DFT results

We ran LAK on PdAu in P4/nmm (remark: doubtful) and found that its density of states within about 0.4 eV of the Fermi level is 0.674 states/eV per atom. We ran PET-OMat-S (machine-learned potential) on neutral As on the Ga site in InGaNAs in R3m (28-atom host supercell, chemical potentials taken from the elemental phases) and found that its defect formation energy is 1.66 eV. We ran TPSS on Ru<sub>3</sub>PtO<sub>8</sub> in Cmmm (remark: doubtful: the average over energy may be far from the value at the Fermi level itself, and can even change the other way) and found that its density of states within about 0.4 eV of the Fermi level is 0.505 states/eV per atom. We ran GGA-PBEsol on the (110) surface of Pb3S2Se in I4/mmm (6.0 Å film) and found that its electron affinity is 3.01 eV. We ran GGA-PBEsol on a neutral N-site vacancy (site 1 of 2) in β-divanadium nitride in P-31m (27-atom supercell) and found that its density of states within about 0.4 eV of the Fermi level is 0.668 states/eV per atom. When substitutional As on the Si site (site 1 of 3) in Ge<sub>7</sub>Si<sub>3</sub> in Cm (1 out of 9) is calculated with MACE-MPA-0 (machine-learned potential), the substitution energy is 0.02 eV. We ran GGA-PBEsol on the PtPd<sub>3</sub>Ni<sub>2</sub>Si<sub>3</sub>(010) surface in Amm2 (15.8-Å-thick slab) and found that its mean distance to the nearest neighbour is 2.340 Å, its distance between the film's outermost nuclei is 14.64 Å and its shortest distance between two atoms is 2.268 Å. We ran PET-OMat-S (machine-learned potential) on Al substituting for Hg in K2HgO2 in I4/mmm (1 in 5) and found that its substitution energy is -2.22 eV. When substitutional In on the Si site (site 1 of 2) in Sn<sub>2</sub>GeSi<sub>3</sub>N<sub>8</sub> in C2 (1 out of 6) is calculated with GGA-PBE, the net spin moment of the cell is 1 μB and the largest spin moment on one atom is 0.181 μB. We ran PET-MAD-S 1.6 (machine-learned potential) on the MgZn<sub>3</sub>S<sub>3</sub>Se(010) surface in Cm (9.7-Å-thick slab) and found that its surface energy is 0.48 J/m2. When the scheelite-type silver(I) perrhenate(001) surface (11.3-Å-thick slab) is calculated with GGA-PBEsol, the ionization energy is 7.06 eV. When the monoclinic copper difluoride(001) surface (7.0-Å-thick slab) is calculated with RPBE, the density of states within about 0.2 eV of the Fermi level is 0.703 states/eV per atom.